Calculated properties

Compound	Symmetry	Case	Method	Remark	Surface formation energy [J m⁻²]
Co2CaAs2	P4/nmm, tetragonal	(100) surface plane, 4.0 Å film	LDA	doubtful: it includes the strain energy of another functional's geometry	1.2